trifluoroacetylacetone (enol) adsorbed on Ru(0001), with a quarter layer of O in hcp hollows (2×2) (adsorbed as the whole molecule, 0.99 per square nanometre) was studied in vdW-DF2, where its shortest O_ads–Ru_surf bond distance equals 2.14 angstrom.